{"formula": "a-HfO2 slab with 6.7 surface OH per nm²", "case": "MoCl5 adsorbed on a full inhibitor layer of butylphosphonic acid (bound by BuPO3H2 + OH* → PC4H10O3* + H2O; 3.3 per nm²), 1.19 nm² cell", "xc": "transition-state theory on rev-vdW-DF2//r2SCAN+rVV10", "remark": "not checked against measurements; one patch of a glass that a learned potential made; the adsorbed precursor has a lower state, perhaps behind a barrier; with estimated vibrations", "base-10 logarithm of the rate constant for desorption of the intact molecule in s⁻¹ at 250 °C": 12.9}
{"formula": "adsorbed HF on CH3-terminated amorphous SiO2, with 4.1 CH3 per nm² bonded to surface Si", "case": "coverage 0.69 per nm², intact", "xc": "HSE06-D3//r2SCAN+rVV10", "remark": "not checked against measurements; one small patch, and a learned potential made the glass", "adsorption energy, defined as E(adsorbate/surface) − E(surface) − E(free adsorbate) [eV]": -0.39}
{"formula": "NiAl (nickel monoaluminide)", "sg": "Pm-3m", "case": "free-standing 1.29 nm diameter [100] nanowire, 32 atoms per repeat, as Al16Ni16, 300 K, current along the wire", "xc": "RPBE on rescaled r2SCAN geometries", "remark": "not checked against measurements", "conductance in the ballistic limit (Fermi energy shifted by -0.2 eV) [G₀]": 16.8, "conductance in the ballistic limit (Fermi energy shifted by -0.1 eV) [G₀]": 16.6, "conductance in the ballistic limit (Fermi energy shifted by +0.1 eV) [G₀]": 13.7, "conductance in the ballistic limit (Fermi energy shifted by +0.2 eV) [G₀]": 13.5}
{"formula": "(Lu, Nb) co-doped monoclinic ZrO2 (P21/c) with 6.25% Lu and 6.25% Nb on the cation sites", "case": "stress-free, one quasi-random Zr28Lu2Nb2O64 cell", "xc": "r2SCAN+rVV10", "Bader charge of Lu (average) [e]": 2.21, "Bader charge of Zr (average) [e]": 2.68, "Bader charge of Nb (average) [e]": 2.88, "Bader charge of O (average) [e]": -1.33}
{"formula": "gas-phase ion-pair dissociation e⁻ + CHF=CF → CHFC⁺ + F⁻ + e⁻", "case": "parent molecule: 1,2-difluorovinyl radical", "xc": "ωB97M-V//ωB97X-D3(BJ)", "remark": "not checked against measurements", "thermodynamic threshold (T = 0 K) [eV]": 11.88}
{"formula": "H/Si(100)-(2×1) at 1 ML coverage (one H on each dimerized Si)", "case": "band of the antisymmetric C-H stretch of CH2 bonded to C and Si (mixed with the antisymmetric C-H stretch of CH2 bonded to two C; one mode per cell) at the reacting site after the step Si-H* + Si(nPr)(OMe)3 → Si-Si(nPr)(OMe)2* + MeOH, 1.2 nm² cell", "xc": "rev-vdW-DF2", "remark": "the product may have lower forms", "harmonic frequency [cm⁻¹]": 2959}
{"formula": "gaseous [Ti(NEtMe)4]2", "xc": "PBE0-D3(BJ)", "d_min(Ti-N), central atom to ligand [Å]": 1.903, "r_max(Ti–N), central atom to ligand [Å]": 1.915, "IAO atomic charge at the Ti center [e]": 1.32, "Bader partial charge on the Ti centre [e]": 2.12, "spacing between the two central atoms [Å]": 5.843}
{"formula": "gas-phase reaction SiH3(iPr-amd) → SiH3 + iPr-amd", "case": "iPr-amd: N,N'-diisopropylacetamidinato", "xc": "a collision-limit estimate on CCSD(T)//PBE0-D3(BJ)", "remark": "not checked against measurements", "upper-bound log10 k(p→∞) at 200 °C, with k in s⁻¹": -22.2, "upper-bound log10 k(p→∞) at 300 °C, with k in s⁻¹": -14.9, "upper-bound log10 k(p→∞) at 400 °C, with k in s⁻¹": -9.8}